First-principles data

amorphous HfO₂ surface with an OH density of 6.7 nm⁻², reaction Hf(NMe2)4 → HfC8H24N4(H)* (in which the surface's O-H bond parts, with what it took from the surface in brackets; Hf(NMe2)4 = tetrakis(dimethylamido)hafnium) at a full inhibitor layer of 1-hexyne (bound by BuCCH + OH* → C6H9* + H2O; 5.0 per nm²), less one molecule per cell,, supercell area of 1.19 nm²
functional: r²SCAN+rVV10
remark: not checked against measurements; one patch of a glass that a learned potential made
reaction energy from the separated reactants to the adsorbed products: -1.01 eV